Co3Ti2Zn in P-3m1, trigonal, keeping the Mn2Co3Zn lattice / DFT-PBEsol / D(E) averaged from about 0.4 eV below to about 0.4 eV above EF 0.737 states/eV per atom
Al4Cr3Mn4Mo4W in P-43m, cubic / TM / D(E) averaged from about 0.4 eV below to about 0.4 eV above EF 0.652 states/eV per atom / spin polarisation in the vicinity of the Fermi level -66.90 % / largest atomic spin magnetic moment 1.466 μB
Hf7Co6 in R-3m / GAM / D(E) averaged from about 0.4 eV below to about 0.4 eV above EF 1.122 states/eV per atom
Ge4Ir3Ni4Ru in P3m1, trigonal / DFT-PBEsol / D(E) averaged from about 0.4 eV below to about 0.4 eV above EF 0.665 states/eV per atom
Zn2SnAs3 in Cm, Imm2 order / DFT (LDA) / D(E) averaged from about 0.4 eV below to about 0.4 eV above EF 0.396 states/eV per atom
Pd9NiAg2 in P4/mmm, -3% biaxial strain in the (001) plane / PBEsol+SOC / D(E) averaged from about 0.4 eV below to about 0.4 eV above EF 1.254 states/eV per atom / maximum absolute local orbital moment 0.082 μB
CoNi10Rh in I4/mmm, tetragonal, [001], [110] shear strain component = +1.5% / DFT-r2SCAN / D(E) averaged from about 0.4 eV below to about 0.4 eV above EF 1.067 states/eV per atom / spin polarisation in the vicinity of the Fermi level -74.05 % / largest atomic spin magnetic moment 2.117 μB / energy difference ΔE with respect to the unstrained lattice 1.133 meV atom⁻¹ / τ 2.202 GPa
TiWS2Se2 in P-3m1, +0.5% biaxial strain in the (0001) plane / DFT-r2SCAN / D(E) averaged from about 0.4 eV below to about 0.4 eV above EF 0.257 states/eV per atom
CaZrN2 in Imma / DFT-r2SCAN / D(E) averaged from about 0.4 eV below to about 0.4 eV above EF 0.092 states/eV per atom / energy relative to the R-3m ordering 139.7 meV atom⁻¹
CrMo2N4Ti in Imma, orthorhombic / BEEF-vdW / D(E) averaged from about 0.4 eV below to about 0.4 eV above EF 0.576 states/eV per atom / spin polarisation in the vicinity of the Fermi level 13.91 % / largest atomic spin magnetic moment 2.585 μB
Cu2GeS3 in Cm, monoclinic, ordered variant in Imm2 / DFT-r2SCAN / D(E) averaged from about 0.4 eV below to about 0.4 eV above EF 0.109 states/eV per atom
AlAu3PSb in P21/m, monoclinic / DFT-HSE06 / D(E) averaged from about 0.4 eV below to about 0.4 eV above EF 0.279 states/eV per atom
C2N5Nb7 in Immm, orthorhombic / DFT (LDA) / D(E) averaged from about 0.4 eV below to about 0.4 eV above EF 0.436 states/eV per atom
Ga2Ni3Sc in P63/mmc, hexagonal, uniaxial [0001] strain of -3% / DFT-r2SCAN / D(E) averaged from about 0.4 eV below to about 0.4 eV above EF 0.461 states/eV per atom / energy difference ΔE with respect to the unstrained lattice 6.438 meV atom⁻¹ / σ_uniaxial (tensile > 0) -5.379 GPa
Mo3NbSe3Te5 in P3m1, trigonal / optB88-vdW / D(E) averaged from about 0.4 eV below to about 0.4 eV above EF 0.300 states/eV per atom
FeLiO2 in I41/amd, tetragonal, ↑↑↓↓ spin order / DFT (LDA) / D(E) averaged from about 0.4 eV below to about 0.4 eV above EF 0.718 states/eV per atom / largest atomic spin magnetic moment 2.325 μB / relative energy ΔE (FM start = 0) 24.75 meV per Fe atom; vs experimental value: FeLiO2 (tetragonal, I41/amd): ordered moment = 4.5 μB (for Fe, 77 K)
Al6NbTi in Cmme, orthorhombic, at 8 gigapascals / LDA (VWN) / D(E) averaged from about 0.4 eV below to about 0.4 eV above EF 0.302 states/eV per atom
FePTa in Pnma, orthorhombic / WC / D(E) averaged from about 0.4 eV below to about 0.4 eV above EF 0.426 states/eV per atom
Ba4Ge9Sn3 in Cm, monoclinic, uniaxial [001] strain of -0.8% / DFT-r2SCAN / D(E) averaged from about 0.4 eV below to about 0.4 eV above EF 0.385 states/eV per atom / energy difference ΔE with respect to the unstrained lattice 0.317 meV atom⁻¹ / σ_uniaxial (tensile > 0) -0.517 GPa
HfSe7Sn4Te3 in P3m1, trigonal / DFT-HSE06 / D(E) averaged from about 0.4 eV below to about 0.4 eV above EF 0.129 states/eV per atom
Co6Si5Ti in Cmmm, orthorhombic, at 6 gigapascals / DFT-HSE06 / D(E) averaged from about 0.4 eV below to about 0.4 eV above EF 0.153 states/eV per atom / spin polarisation in the vicinity of the Fermi level 98.60 % / largest atomic spin magnetic moment 1.224 μB
La2SbSe in Fd-3m, cubic / optB88-vdW / D(E) averaged from about 0.4 eV below to about 0.4 eV above EF 0.462 states/eV per atom
Ta5Si3 in I4/mcm, on the lattice of Pu5Si3 / BLYP+SOC / D(E) averaged from about 0.4 eV below to about 0.4 eV above EF 0.618 states/eV per atom
Al3InLa4Zn4 in Pm, monoclinic, uniaxial [100] strain of -2.25% / HISS / D(E) averaged from about 0.4 eV below to about 0.4 eV above EF 0.410 states/eV per atom / energy difference ΔE with respect to the unstrained lattice 3.720 meV atom⁻¹ / σ_uniaxial (tensile > 0) -2.261 GPa
Co6GaMn5 in Cmmm, orthorhombic / vdW-DF-cx / D(E) averaged from about 0.4 eV below to about 0.4 eV above EF 0.757 states/eV per atom / spin polarisation in the vicinity of the Fermi level 71.67 % / largest atomic spin magnetic moment 2.751 μB
AlBi4Ga7P4 in R3m, rhombohedral / DFT-r2SCAN / D(E) averaged from about 0.4 eV below to about 0.4 eV above EF 0.107 states/eV per atom
Cr4ZrSe8 in P-3m1, +2.25% biaxial strain in the (0001) plane / PBEsol+SOC / D(E) averaged from about 0.4 eV below to about 0.4 eV above EF 0.413 states/eV per atom / largest atomic spin magnetic moment 2.804 μB / maximum absolute local orbital moment 0.006 μB
Se8VW3 in Pmm2, orthorhombic, -0.5% (010) biaxial strain / r2SCAN+D3(BJ) / D(E) averaged from about 0.4 eV below to about 0.4 eV above EF 0.280 states/eV per atom / energy difference ΔE with respect to the unstrained lattice 0.729 meV atom⁻¹ / mean in-plane stress σ∥ (positive = tensile) -1.164 GPa
parkerite-type Bi2Pd3Se2, uniaxial [001] strain of -0.75% / DFT-r2SCAN / D(E) averaged from about 0.4 eV below to about 0.4 eV above EF 0.305 states/eV per atom / energy difference ΔE with respect to the unstrained lattice 0.220 meV atom⁻¹ / σ_uniaxial (tensile > 0) -0.430 GPa
NbWHf2Te8 in Pmm2 / rev-vdW-DF2 / D(E) averaged from about 0.4 eV below to about 0.4 eV above EF 0.562 states/eV per atom
Co3Cu6Ni2Rh in I4/mmm, tetragonal / DFT-PBEsol / D(E) averaged from about 0.4 eV below to about 0.4 eV above EF 1.186 states/eV per atom / spin polarisation in the vicinity of the Fermi level -67.44 % / G_VRH 68.19 GPa / isotropic Young's modulus in the Voigt–Reuss–Hill (VRH) scheme 183.6 GPa / elastic constant C11 251.6 GPa / elastic constant C12 180.8 GPa
Mo3S8V in P-6m2, hexagonal, at 3 gigapascals / rev-vdW-DF2 / D(E) averaged from about 0.4 eV below to about 0.4 eV above EF 0.195 states/eV per atom / spin polarisation in the vicinity of the Fermi level -9.72 % / largest atomic spin magnetic moment 0.472 μB